formula; symmetry; case; method; DOS within ~0.4 eV of EF [states/eV per atom]
Sb3Ga3N5As; No. 156; at the lattice parameters of In3Ga3N5As; r2SCAN; 0.280